First-principles data

Compound, Space group, Method, Magnetization M [μ_B/atom]
AuNi₇, #225, r2SCAN meta-GGA, 0.66